Calculated properties

r2SCAN on r2SCAN+rVV10 geometries gives a surface Cu atom (bonded to H and 9 Cu; level with the adsorbate-free surface's top heavy atom; one of 3 alike) beside the adsorbed product of the step SiHMe3 → SiMe3* + H* on adsorbate-free Cu(111) (surface coverage 1.14 nm⁻²) (remark: the product may have lower forms) a Bader charge on Cu in the ground state of 0.08 e and a Bader charge on Cu in the core-hole state, including the charge of the hole of 0.57 e.